Computed values

Within PBEsol, monoclinic BiSb₃S₆ in C2/c (remark: doubtful: the cells may differ in a second way, such as a distortion that only some of them made, so their differences needn't come from the stated change) is found to have an average distance from the S site to its 6 nearest neighbors of 2.916 Å.